Crystal; Symmetry; System; Theory; Remark; Result
TiPt2NiSi4; Pm; -; PET-OMat-S (machine-learned potential); -; formation energy -0.53 eV/atom
Ba2HfTaO6; P4/mmm; -; GGA-PBEsol; doubtful: the k-mesh, or the interpolation on it, may be too coarse; density of states within about 0.2 eV of the Fermi level 0.198 states/eV per atom
cubic perovskite YAlO3; -; -; r²SCAN+rVV10; -; calculated smallest direct gap 3.977 eV
μ-phase Ta7Fe6; -; under biaxial strain of -0.8% in the (0001) plane; GGA-PBEsol; -; net magnetic moment 0.51 μB/atom